First-principles data

trigonal Sn6Ge5Si5 (No. 156) by PET-OMat-S+D3(BJ) (machine-learned potential) => V/N 26.5 A^3/atom
Mg2LaZnAs3 (P63/mmc) by HSEsol => calculated E_gap 1.00 eV